First-principles data

When an As vacancy near the interface of Al2O3 on In-terminated InAs(001) (2.0 Å into the InAs from interface 1, the upper cation-terminated (001) face of InAs against Al2O3, at a site bonded to 4 In) is calculated with TASK (remark: one site in one model; a metastable level in HSE06; includes a wider rearrangement of the stack; the defect moves or rebonds away from this site; not converged with the cell's size; the same calculation in HSE06 missed its lab check), the defect transition level (+3/+2) above EV of InAs is 0.27 eV.